- Cu2VO5 in P-1, No. 2: HSE06 calculated minimum direct band gap 2.18 eV, calculated density 4.79 g/cm³